{"formula": "V4WRu", "sg": "Cmmm", "xc": "TM", "remark": "doubtful: it includes the strain energy of another functional's geometry", "E_form [eV per atom]": -0.23}
{"formula": "RbCrCl3", "sg": "C2/c", "case": "neutral H interstitial defect, 40 atoms per supercell, pure elements as reference", "xc": "MACE-MPA-0 (machine-learned potential)", "remark": "not the ground state", "E_f [eV]": 0.65}
{"formula": "Hf2FePdSb2", "sg": "I-42d", "xc": "PET-OMat-S (machine-learned potential)", "G_H [GPa]": 67.78, "Young's modulus (Voigt–Reuss–Hill average) [GPa]": 174.3, "single-crystal elastic constant C11 [GPa]": 221.4, "single-crystal elastic constant C12 [GPa]": 94.62, "single-crystal elastic constant C13 [GPa]": 86.96, "single-crystal elastic constant C33 [GPa]": 238.3}
{"formula": "MgZnPbMnO6", "sg": "R3", "xc": "PBEsol", "atomic volume [A^3/atom]": 10.8}
{"formula": "Zr5Fe4Rh(110)", "sg": "P4/mmm", "case": "8.9 Å thick film", "xc": "PBEsol", "total magnetic moment per atom [μB/atom]": 0.11}
{"formula": "Sr2ZnO3(001)", "sg": "C2/c", "case": "17.7 Å thick film", "xc": "HSE12s", "ionization energy [eV]": 5.60}
{"formula": "Sr2AgAu5Ga8", "sg": "I4mm", "xc": "PBEsol", "ρ [g/cm³]": 9.317, "⟨d_NN⟩ [angstrom]": 2.709, "unit cell dimension a [angstrom]": 6.153, "lattice constant c [angstrom]": 17.19, "mean nearest-neighbour (NN) distance of silver for a coordination number of 5 [angstrom]": 2.650, "mean nearest-neighbour (NN) distance of gold for a coordination number of 5 [angstrom]": 2.633}
{"formula": "TiNbVSn", "sg": "F-43m", "case": "neutral Nb-on-Ti antisite, 32-atom cell", "xc": "BEEF-vdW", "remark": "doubtful: the moment doesn't fit the electron count, so bands are partly filled on this k-mesh", "total spin magnetic moment of the cell [μB]": 1.331, "largest on-site spin moment [μB]": 1.166}
{"formula": "Cu7In", "sg": "Fm-3m", "case": "Li substituting for Cu (next to 10 Cu and 2 In), 1/28 substitution", "xc": "HSE06", "DOS near E_F (about ±0.4 eV) [states/eV per atom]": 0.188}
{"formula": "ZrNi2Al5", "sg": "I4/mmm", "case": "(100) surface, 4.0 Å film", "xc": "HSE06", "remark": "doubtful: it includes the strain energy of another functional's geometry", "surface energy σ [J m-2]": 1.94}
{"formula": "K2HgSnTe4", "sg": "I-42m", "xc": "PBEsol", "single-crystal elastic constant C44 [GPa]": 6.96, "Poisson's ratio (Hill)": 0.282, "polycrystalline P-wave velocity [km/s]": 2.358, "polycrystalline shear wave velocity [km/s]": 1.299, "Θ_D (elastic) [K]": 134.2}
{"formula": "SrCu", "sg": "Pnma", "xc": "r2SCAN", "DOS near E_F (about ±0.4 eV) [states/eV per atom]": 0.539}
{"formula": "Ta6Cr5Mn(001)", "sg": "Immm", "case": "13.0 Å thick film", "xc": "rMS-RPBEl", "remark": "doubtful: it includes the strain energy of another functional's geometry", "surface energy σ [J m-2]": 3.01}
{"formula": "Nb5Mn4Ru(110)", "sg": "P4/mmm", "case": "6.5 Å thick film", "xc": "HISS", "DOS near E_F (about ±0.2 eV) [states/eV per atom]": 0.394, "spin polarisation in the vicinity of the Fermi level [%]": -8.91, "largest on-site spin moment [μB]": 3.722}
{"formula": "TiRh2Sn", "sg": "Immm", "xc": "r2SCAN+SOC", "DOS near E_F (about ±0.4 eV) [states/eV per atom]": 0.544}
{"formula": "LaYBi2", "sg": "R-3m", "case": "(11-20) surface, 11.3 Å film", "xc": "r2SCAN+SOC", "DOS near E_F (about ±0.2 eV) [states/eV per atom]": 0.380}
{"formula": "In3BiTe4", "sg": "I4/mmm", "xc": "PBEsol", "calculated E_gap [eV]": 0.00}
{"formula": "Fe4Co(010)", "sg": "Fmmm", "case": "7.9 Å thick film", "xc": "PBEsol", "⟨d_NN⟩ [angstrom]": 2.391, "geometric slab thickness excluding atomic radii [angstrom]": 5.984, "smallest interatomic separation [angstrom]": 2.337}
{"formula": "LuAG garnet", "case": "Hf substituting for Lu, 1/12 substitution", "xc": "r2SCAN", "remark": "doubtful: two programs disagree under PBEsol", "substitutional energy [eV]": 2.58}
{"formula": "1T-TiS2", "sg": "P-3m1", "case": "La substituting for Ti, 1 in 9", "xc": "LDA", "remark": "doubtful: it includes the strain energy of another functional's geometry", "substitutional energy [eV]": 0.71}
{"formula": "NbMo3S2Se6", "sg": "P3m1", "case": "neutral S vacancy defect (site 1 of 2), 36 atoms per supercell, pure elements as reference", "xc": "rev-vdW-DF2", "E_f [eV]": 3.49}
{"formula": "M-yttrium tantalate", "case": "Cd substituting for Ta, 1/4 substitution", "xc": "MS1", "total spin magnetic moment of the cell [μB]": 3.001, "largest on-site spin moment [μB]": 0.662}
{"formula": "TaSnS4", "sg": "P21/m", "case": "atomically thin sheet, 2-layer slab", "xc": "rev-vdW-DF2", "DOS near E_F (about ±0.2 eV) [states/eV per atom]": 0.233}
{"formula": "Rb2PdSSe(100)", "sg": "Cmc21", "case": "3.7 Å thick film", "xc": "r2SCAN", "electron affinity (EA) [eV]": 2.25}